Computed values

Within PBEsol, Hg substituting for Ga in Sc2Ag3Ga2 (C2/m) (1 in 8) is found to have a density of states within about 0.4 eV of the Fermi level of 0.575 states/eV per atom.

A neutral missing Mo atom (v_{Mo}) in tetragonal MoRh9Ta2 (P4/mmm) (48-atom simulation cell) was studied in BEEF-vdW, where its density of states within about 0.4 eV of the Fermi level equals 0.715 states/eV per atom.

Within PBEsol, a neutral missing Cu atom (v_{Cu}) (site 2 of 7) in orthorhombic Cu14GeZn (Amm2) (48-atom simulation cell) is found to have a density of states within about 0.4 eV of the Fermi level of 0.315 states/eV per atom.

A neutral Ta interstitial (Ta_{i}) in trigonal C5NbSi3Ta (P3m1) (40-atom simulation cell) was studied in HSE06, where its density of states within about 0.4 eV of the Fermi level equals 0.221 states/eV per atom.

Within r2SCAN, a neutral missing Zr atom (v_{Zr}) (site 1 of 3) in monoclinic Si8Ta2Ti3Zr3 (Pm) (32-atom simulation cell) is found to have a density of states within about 0.4 eV of the Fermi level of 0.410 states/eV per atom.

Se at the N position (Se_{N}) in trigonal Hf6N2O (P-31m) (1-in-6 replacement) was studied in r2SCAN, where its density of states within about 0.4 eV of the Fermi level equals 0.556 states/eV per atom.

A neutral missing S atom (Va_{S}) (next to 2 Re and 1 V) in orthorhombic MoReS8V2 (Pmm2) (24-atom simulation cell) was studied in rVV10, where its density of states within about 0.4 eV of the Fermi level equals 0.437 states/eV per atom.

orthorhombic NbNiTe5 (Cmcm) was studied in rVV10, where its density of states within about 0.4 eV of the Fermi level equals 0.394 states/eV per atom.

Cu at the Pt position (Cu_{Pt}) (8-fold site) in hexagonal Ga6LaPt4 (P-6m2) (1-in-12 replacement) was studied in PBEsol, where its density of states within about 0.4 eV of the Fermi level equals 0.359 states/eV per atom.

B2 AlRu was studied in r2SCAN, where its density of states within about 0.4 eV of the Fermi level equals 0.736 states/eV per atom.

Within PBEsol, a neutral missing Ga atom (v_{Ga}) (5-fold site) in tetragonal Ga3La2Pt4Zn (P-4m2) (30-atom simulation cell) is found to have a density of states within about 0.4 eV of the Fermi level of 0.599 states/eV per atom.

Within HSE06, Sc at the Ca position (Sc_{Ca}) in orthorhombic Ca2Pt3RhSi4 (C222) (1-in-6 replacement) is found to have a density of states within about 0.4 eV of the Fermi level of 0.279 states/eV per atom.

Within PBEsol, La at the Ca position (La_{Ca}) in tetragonal CaGe2PtSi (I4mm) (10% La doping) is found to have a density of states within about 0.4 eV of the Fermi level of 0.328 states/eV per atom.

orthorhombic Fe5Pt3 (Cmmm) was studied in r2SCAN+rVV10, where its density of states within about 0.4 eV of the Fermi level equals 0.650 states/eV per atom, its spin polarisation near the Fermi level equals -58.92 % and its largest spin moment on one atom equals 3.190 μB.

HfRh4Zn2Si (P4/mmm) was studied in r2SCAN, where its density of states within about 0.4 eV of the Fermi level equals 0.232 states/eV per atom.

A neutral missing Cu atom (v_{Cu}) (12-fold site) in tetragonal Cu2Ge (P4/nmm) (24-atom simulation cell) was studied in BEEF-vdW, where its density of states within about 0.4 eV of the Fermi level equals 0.340 states/eV per atom.